Computed values

gas-phase reaction Si(CH3)3(N(C(CH3)(NCH3))(CH3)) → HMe-amd + Si(CH2)(CH3)2, HMe-amd: N,N'-dimethylacetamidine
functional: transition-state theory on PBE0-D3(BJ) with Lindemann falloff
remark: the same calculation in ωB97M-V missed its lab check on main-group rates; the saddle lies below the separated products
log10 of the rate constant in s⁻¹ at 300 °C in 100 Pa of N₂: -11.0

bare Mo(110), bis(tert-butylimido)bis(dimethylamido)molybdenum adsorbed on a full inhibitor layer of aniline (bound by aniline → C6H6N* + ½ H2; 2.6 per nm²), 1.54 nm² cell, gas at 10 Pa
functional: transition-state theory on optB88-vdW//r2SCAN+rVV10
remark: not checked against measurements; with estimated vibrations
base-10 logarithm of the equilibrium fractional coverage of the intact adsorbate at 250 °C, without reactions: -6.2

amorphous InGaZnO4 of low density (5.53 g/cm³), O atom (bonded to 1 Ga and 3 Zn; 3.05 Å from the defect) at an O vacancy holding two H (charge 0; as two H on metals; the missing O was bonded to 1 In and 2 Ga; nearest metals Ga at 1.6 Å, In at 2.2 Å, Ga at 2.5 Å, Zn at 2.9 Å and Ga at 3.6 Å)
functional: HSE06 on r2SCAN geometries
remark: such values missed their lab check; a learned potential made the glass
electric quadrupole coupling constant C_Q of the O-17 nucleus: -1.57 MHz

amorphous Al₂O₃ with 7.2 OH/nm², reaction tBuCOOH → O2CtBu* + H* (by O-H scission; tBuCOOH = pivalic acid), 1.11 nm² supercell, gas pressure 10 Pa
functional: transition-state theory on optB88-vdW//r2SCAN+rVV10
remark: r2SCAN+rVV10 missed its lab check on sticking probabilities; includes a surface proton's move; one patch of a glass that a learned potential made; the product can fall back, so it assumes a further step that takes 1 s; the slab has a lower form; with estimated vibrations
log₁₀ of the net reaction rate per surface site (s⁻¹) at 150 °C, side reactions ignored: 1.0
log₁₀ of the net reaction rate per surface site (s⁻¹) at 250 °C, side reactions ignored: 0.8
log₁₀ of the net reaction rate per surface site (s⁻¹) at 350 °C, side reactions ignored: -1.1
log₁₀ of the net reaction rate per surface site (s⁻¹) at 450 °C, side reactions ignored: -2.9